| Formula | Space group | Functional | Remark | Result |
|---|---|---|---|---|
| HoRuGa3 | No. 221 | r²SCAN | - | Ho 5d projected DOS at the Fermi level (states/eV per Ho atom) 0.32; Ru 4d projected DOS at the Fermi level (states/eV per Ru atom) 0.61; Ga 4s projected DOS at the Fermi level (states/eV per Ga atom) 0.036; Ga 4p projected DOS at the Fermi level (states/eV per Ga atom) 0.17 |
| MgVGe | No. 129 | r²SCAN | With all its spins parallel, the crystal lies 51 meV per spin above this order in r2SCAN, which is far less than in the model. So its spins don't follow the model, and none of these values can be relied on | mean combined spin moment of each V atom and the polarization it induces 1.1 μ_B |